Calculated properties

formula & case & method & remark & result \\
\hline
P-segregated Cu(111)/3C-SiC(-1-1-1) coincidence interface, C-terminated & Γ = 1/0.72 atoms/nm², 13:9 interface supercell, twisted by 13.9°, SiC lattice strained -1.4% and -1.4% & PBEsol & the same calculation in r2SCAN missed its lab check; an idealized interface, with no sites tried inside the SiC; includes a transfer of charge that parted faces wouldn't have & Rice-Wang change in the work of separation per solute atom (negative if embrittling) (solute on the SiC fracture surface) -1.60 eV \\
Mo in place of Al at the RuAl(110) / TaN(0001) (WC-type, Ta-terminated) coincidence interface & Γ = 1/1.51 atoms/nm², 6:10 interface supercell, twisted by 24.7°, TaN lattice strained 1.6% and -0.5% & RPBE & the same calculation in r2SCAN missed its lab check; an idealized interface, with no sites tried inside the TaN; the conductor would break within itself first & Rice-Wang change in the work of separation per solute atom (negative if embrittling) (solute on the RuAl fracture surface) -0.18 eV \\
As in place of Si at the coincidence heterointerface of tetragonal MoSi2(110) and N-terminated 2H (wurtzite) AlN(000-1) & Γ = 1/0.71 atoms/nm², 4:9 interface supercell, twisted by 0.1°, AlN lattice strained -2.8% and -3.1% & r2SCAN & this method missed its lab check; an idealized interface, with no sites tried inside the AlN; the conductor would break within itself first; the fracture surfaces are metastable; includes a transfer of charge that parted faces wouldn't have & Rice-Wang change in the work of separation per solute atom (negative if embrittling) (solute on the AlN fracture surface) -2.85 eV; change in the work of separation per area (solute on the AlN fracture surface) -0.64 J/m² \\
As substituting for Si at the coincidence interface of Si-terminated CoSi2(111) with bcc Ta(110) & one solute atom per 1.22 nm², matched at 5:8 surface cells, rotated by 24.7°, Ta strained by 0.5% and -1.5% & RPBE & the same calculation in r2SCAN missed its lab check; an idealized interface, with no sites tried inside the Ta; the conductor would break within itself first & Rice-Wang change in the work of separation per solute atom (negative if embrittling) (solute on the Ta fracture surface) -1.40 eV \\
interstitial fluorine at the commensurate interface between C54-phase TiSi2(001) and nitrogen-terminated TiN(111) & one solute atom per 1.38 nm², matched at 7:19 surface cells, rotated by 4.2°, TiN strained by -3.1% and -3.6%, with a the shortest axis and c the longest & RPBE & the same calculation in r2SCAN missed its lab check; an idealized interface, with no sites tried inside the TiN; on the faces it's nearly two separate defects; the fracture surfaces are metastable; may depend strongly on the coverage; the host has moments that may be an artifact; the conductor would break within itself first & Rice-Wang change in the work of separation per solute atom (negative if embrittling) (solute on the TiSi2 fracture surface) -2.85 eV \\
Ni located at the Σ7 (0001) twist grain boundary of hcp Ru & 1 solute atom per 1.33 nm² & PBEsol & only its sign in r2SCAN was checked against measurements & Rice-Wang change in the work of separation per solute atom (negative if embrittling) (solute at its most stable site on either fracture surface) -0.03 eV \\
Zr at the Σ11 (113)[1-10] symmetric tilt grain boundary in bcc Mo & 1 solute atom per 0.99 nm² & r2SCAN & only its sign was checked against measurements & Rice-Wang change in the work of separation per solute atom (negative if embrittling) (solute at its most stable site on either fracture surface) 0.56 eV; change in the work of separation per area (solute at its most stable site on either fracture surface) 0.09 J/m² \\
Co on the Si site at the coincidence interface between tetragonal MoSi2(110) and Ti-terminated TiN(111) & Γ = 1/0.71 atoms/nm², 4:9 interface supercell, twisted by 0.1°, TiN lattice strained 0.9% and 0.6% & PBEsol & the same calculation in r2SCAN missed its lab check; an idealized interface, with no sites tried inside the TiN; the conductor would break within itself first & Rice-Wang change in the work of separation per solute atom (negative if embrittling) (solute on the TiN fracture surface) 1.04 eV \\